Calculated properties

The band of the Ga-O stretch of OH bonded to Ga and Hf (one mode per cell) at the reacting site after the step O-H* + HfCl4 → O-HfCl3* + HCl on amorphous InGaZnO4 surface carrying 6.9 × 10¹⁴ OH/cm² (simulation cell of 1.2 nm²) was studied in DFT (PBEsol) (remark: not checked against measurements; one small patch, and a learned potential made the glass; the product may have lower forms; rough, from few k-points), where its infrared intensity per cell, sum of the two in-plane polarizations equals 43 km/mol.

Interstitial Ar (Ar_i) in dititanium nitride (Ti2N) (space group P42/mnm, no. 136) (lowest-energy site, relative to Ar gas) was studied in PBEsol on rescaled r2SCAN geometries (remark: not checked against measurements), where its solution energy E_sol excluding zero-point energy equals 7.66 eV and its solution energy with zero-point vibrational energy (ZPVE) evaluated at the r2SCAN level equals 7.72 eV.

Within r2SCAN+rVV10//rev-vdW-DF2, bond scission in HCOOH* to give HCO* and OH* on Ru(10-15) with a pre-existing C2H5 adlayer of density 5.9 nm⁻² (A = 1.35 nm²) (remark: the same calculation in rev-vdW-DF2 missed its lab check on clean surfaces' barriers; the layer rearranges into a higher form than its reference, and a lower one may exist; the layer rearranges into a lower form than its reference; the layer has a lower arrangement that the search missed; the barrier may be too high, as the path starts above the reactants' lowest state; the search may have missed a lower arrangement of the layer) is found to have an activation barrier for the back reaction starting from separately adsorbed products of 1.50 eV.

Within harmonic transition-state theory on r2SCAN+rVV10//rev-vdW-DF2, the reaction SiH3N(CH3)2* → N(CH3)2* + SiH3* on Si-terminated PtSi(011) (axes b < a < c) precovered with 6.3 Cl per nm² (1.58 nm² cell) (remark: the same calculation in rev-vdW-DF2 missed its lab check on clean surfaces' barriers; the surface itself rearranges; may be too fast, as any rise to the separated fragments isn't counted) is found to have a decadic logarithm of the forward rate coefficient in s⁻¹ at 200 °C of -3.1, a decadic logarithm of the forward rate coefficient in s⁻¹ at 300 °C of -0.8, a decadic logarithm of the forward rate coefficient in s⁻¹ at 400 °C of 0.8 and a log10 of the reactive sticking coefficient at 300 °C, neglecting site blocking by the layer of -14.4.

The reaction Y(HCOO)3* → Y vacancy + Y(HCOO)3(g) at a top Y atom (originally bonded to 8 F) on YF3 (010) surface (cell area 1.66 nm²) was studied in HSE06-D3(BJ)//r2SCAN+rVV10 (remark: not checked against measurements; a state may be metastable), where its etch product desorption energy equals 5.75 eV.

Interstitial Ag in wurtzite GaN (space group P63mc) (charge +2, spin 1/2, about Cs symmetry, nucleus: Ga with 4 N at 1.88 to 2.03 Å and 1 Ag at 2.53 Å, 4.24 Å from the atom with the most spin, mean of 2 alike) was studied in DD-PBE0 on HSE06 geometries, where its e²qQ/h for ⁶⁹Ga equals -31.3 MHz and its Voronoi atomic spin population ρ equals 0.000 electrons.

Within PBEsol on HSE06 geometries, interstitial Zn in zinc-blende SiGe (space group F-43m) (an ordered alloy, charge +1, spin 1/2, about Td symmetry, nucleus: Si with 4 Ge at 2.41 to 2.47 Å and 1 Zn at 2.50 Å, 2.5 Å from the atom with the most spin, mean of 4 alike) (remark: another electronic state than HSE06's; not a gapped ground state in this method) is found to have a Voronoi atomic spin population ρ of 0.004 electrons.

An O atom (bonded to 1 Si at 1.62 Å, 1 Al at 1.82 Å and 1 Ti at 2.23 Å; bonded to the added Al; 2.2 Å into the amorphous SiO2 from the electrode's outer plane) at Al on N's site (2.0 Å into the amorphous SiO2 from the electrode's outer plane) in a stack of TiN(001)/a-SiO2/TiN(001) (+1.7 O/nm²) was studied in PBEsol ΔSCF on r2SCAN geometries (remark: atoms' shifts narrowly missed their lab check; one small model of the interface; atoms move off their sites; the shift's zero is unsure by a few tenths of an eV), where its O 1s binding energy minus its average over sites 3 to 5.5 Å from the metal in amorphous SiO2 without the defect equals -0.63 eV, its frozen-orbital (initial-state) contribution to the O 1s BE shift relative to the mean line of defect-free amorphous SiO2 at 3–5.5 Å from the metal equals 0.27 eV and its final-state binding-energy shift ΔE_final of O 1s w.r.t. the site average in pristine a-SiO2 at a distance of 3 to 5.5 Å from the metal equals -0.90 eV.